DFT results

## Sn<sub>3</sub>GeSi<sub>10</sub> (Cm), neutral antisite germanium on the silicon sublattice (site 2 of 10), 42-atom cell, chemical potentials of the pure elements
hybrid DFT (HSE06) results
remark: doubtful: it includes the strain energy of another functional's geometry
formation energy: -0.1 eV

## Hf3Fe2Ni (P4/mmm), neutral Hf vacancy (next to 8 Fe), 24-atom cell, from the pure elements
DFT (PBEsol) results
formation energy: 3.9 eV

## KCaCl<sub>3</sub> (Cmcm), neutral copper interstitial, 30-atom cell, chemical potentials of the pure elements
SevenNet-l3i5 (machine-learned potential) results
formation energy: 1.2 eV

## SnGe<sub>2</sub>STe<sub>2</sub> (P3m1), neutral sulfur-site vacancy, 24-atom cell, chemical potentials of the pure elements
DFT (LDA) results
remark: doubtful: it includes the strain energy of another functional's geometry
formation energy: 2.9 eV